DFT results

DFT (PBEsol) predicts that Zr4O2SbS in P-6m2 (remark: doubtful: the average over energy may be far from the value at the Fermi level itself, and can even change the other way) has a density of states within about 0.2 eV of the Fermi energy of 0.481 states/eV per atom.